Calculated properties

gaseous BHEt⁻ (singlet, anion of: ethylhydridoboron) was studied in ωB97X-D3(BJ) (remark: a ground state's spin is unsure), where its ZPVE equals 1.962 eV.
A C atom (in CO; bonded to O, and to 3 W of the surface) of the adsorbed product of the step Mo(CO)6 → Mo(CO)5* + CO* on adsorbate-free W(110) (coverage 0.88 per nm²) was studied in RPBE ΔSCF on r2SCAN+rVV10 geometries (remark: its lab check passed, but had no case like this; the product may have lower forms), where its C 1s XPS peak position on a Fermi-referenced binding-energy scale calibrated with one measured line equals 284.64 eV.